First-principles data

We ran r²SCAN on MnFeB(10-2) surface in C2/m and found that its surface energy is 2.52 J/m2.
When La2Zn3P4 in P21/m is calculated with r2SCAN+rVV10, the energy of formation is -0.97 eV/atom.
We ran r²SCAN on ZnAlGeN3 in R-3m and found that its net moment is 0.00 μB/atom.
We ran r2SCAN+rVV10 on NiTiF6 in P-31m (remark: the magnetic order is undecided) and found that its net moment is 0.25 μB/atom.
When Sc3ZrN in P63/mmc is calculated with r²SCAN (remark: the magnetic order is undecided), the largest atomic moment is 0.51 μB, the magnetisation is 0.00 T, the size of the spin polarisation at Fermi level is 0.00 % and the lead of parallel spins over the best other order is -1 meV per magnetic atom.
We ran r2SCAN+rVV10 on ScVAsSe2 in P2/m and found that its calculated band gap is 0.00 eV.
When LaFe4Ga8 in I4/mmm is calculated with r²SCAN, the energy of formation is -0.24 eV/atom.
When KBC2O6 in C2 is calculated with r²SCAN, the density is 2.33 g/cm³, the energy above competing phases is 20 meV/atom and the cohesive energy is 5.74 eV/atom.
We ran r²SCAN on Fe2Co2B in C2/m and found that its net moment is 1.68 μB/atom.
When LiLa3HfTiO9 in P3c1 is calculated with HSE, the calculated band gap is 5.07 eV.
When Y2Zn2TaN5 in Pm is calculated with r²SCAN, the energy of formation is -1.15 eV/atom.
When chalcopyrite lithium aluminum telluride is calculated with HSE, the calculated least direct gap is 3.08 eV.
We ran r2SCAN+rVV10 on Rb3SmSb2 in Ia-3 and found that its density is 4.16 g/cm³ and its energy above competing phases is 68 meV/atom.
We ran r²SCAN on YSc2Ge in Pnma and found that its density is 4.33 g/cm³, its energy above competing phases is 59 meV/atom, its cohesive energy is 4.59 eV/atom and its states at Fermi level is 0.52 per eV per atom.
We ran r²SCAN on magnesium selenide (MgSe) in Fm-3m and found that its energy of formation is -1.33 eV/atom. When MgSe (phase not stated) is measured, the formation enthalpy is -65.2 kcal/mol (298 K).
We ran r2SCAN+rVV10 on Hf2SiN4 in Pca21 and found that its density is 8.71 g/cm³, its energy above competing phases is 16 meV/atom and its cohesive energy is 7.07 eV/atom.